First-principles data

* substitutional K on the Ta site in amorphous Ta40W35Si25, averaged over sites: DFT (r2SCAN) (remark: not checked against measurements; a learned potential made the glass; only 1 site gave a value; sites were chosen for an easy hop of the host's atom) binding energy with an adjacent tantalum vacancy, positive when binding is favorable 1.71 eV